CaZn$_5$O$_6$ (space group #21) was studied in rigid-ion Morse (force field) (remark: without LO-TO splitting), where its highest-frequency Γ mode without LO–TO splitting equals 649 cm^-1.